Simulation summary

According to PBEsol, intermetallic Ni3Sn4 (No. 12) (at 5 GPa) has a lowest zone-centre optic mode frequency (negative when imaginary) of 101.2 cm⁻¹.